{"compound": "SSc2", "space_group": "P-3m1", "system": "ε_[1-100] = +3.6%, uniaxial", "method": "r²SCAN", "remark": "without LO-TO splitting", "top zone-centre optical mode [1/cm]": 332}
{"compound": "Cd2ClI2MgP", "space_group": "Pm", "method": "PBEsol", "incompressibility [GPa]": 21}
{"compound": "Cu2MgTa", "space_group": "Pmmm", "method": "PET-MAD-S 1.6 (machine-learned potential)", "ΔH_f [eV atom⁻¹]": 0.05}
{"compound": "Pd2Ta", "space_group": "Immm", "system": "ε_[001] = -0.75%, uniaxial", "method": "HSE06", "remark": "without LO-TO splitting", "top zone-centre optical mode [1/cm]": 213}
{"compound": "Sn5SeTe4", "space_group": "R-3m", "method": "PBEsol", "ΔH_f [eV atom⁻¹]": -0.32}
{"compound": "NbTi5C6", "space_group": "P-3m1", "method": "PET-OMat-S (machine-learned potential)", "c44 [GPa]": 177.2, "Poisson's ratio ν_H in the Hill approximation": 0.228, "longitudinal sound velocity v_l (polycrystalline) [km/s]": 9.415, "speed of sound (shear waves, polycrystal) [km/s]": 5.591, "Debye temperature Θ_D from the average sound velocity [K]": 844.0}
{"compound": "ordered GaSb0.75P0.25", "space_group": "P-43m", "system": "ε_[111] = -3%, uniaxial", "method": "HISS", "calculated VBM–CBM gap [eV]": 0.58}
{"compound": "ordered Ti0.25Hf0.75B", "space_group": "Pmm2", "method": "r2SCAN+SOC", "ΔH_f [eV atom⁻¹]": -0.79}
{"compound": "ordered GaP0.75As0.25", "space_group": "P3m1", "method": "GFN1-xTB (tight binding)", "average volume per atom [A^3/atom]": 22.9}
{"compound": "Cu3In3Pd2", "space_group": "P-62m", "system": "with the lattice vectors of Pd2Au3In3", "method": "r²SCAN", "electronic DOS in a window of about ±0.2 eV centered on the Fermi energy [states/eV per atom]": 0.220}
{"compound": "IrRh", "space_group": "P-3m1", "method": "r²SCAN", "phonon-induced electrical resistivity parallel to the basal plane at 300 K [μΩ-cm]": 11.96, "phonon contribution to the c-axis resistivity at 300 K [μΩ-cm]": 7.967, "EPC constant λ": 0.602, "conduction-electron mean free path at 300 K [nm]": 4.319}
{"compound": "γ-GeMg2O4", "system": "ε_[001] = +2.4%, uniaxial", "method": "PBEsol", "lowest zone-center optical phonon frequency (negative if imaginary) [1/cm]": 194.7, "direction-averaged lattice contribution to the thermal conductivity at 300 K [W/mK]": 26.91, "in-plane (⊥ c) lattice thermal conductivity at 300 K [W/mK]": 27.74, "κ_L along the c axis at 300 K [W/mK]": 25.24, "lattice thermal conductivity (κ_xx + κ_yy + κ_zz)/3 at 300 K with one isotope per element [W/mK]": 27.87}
{"compound": "AgCl6KSb", "space_group": "C2", "system": "with the lattice vectors of KAgBiCl6", "method": "HSE06", "calculated VBM–CBM gap [eV]": 0.00}
{"compound": "Al3BP4", "space_group": "R3m", "method": "HSE06", "ΔH_f [eV atom⁻¹]": -0.46}
{"compound": "CdMn4Se4Te", "space_group": "Cm", "system": "with the lattice vectors of CdZn4Se4Te", "method": "PBEsol", "total magnetic moment per atom [μ_B/atom]": 1.91}
{"compound": "Au3Ba2Ga", "space_group": "Pmm2", "method": "PBEsol", "lowest zone-center optical phonon frequency (negative if imaginary) [1/cm]": 48.19}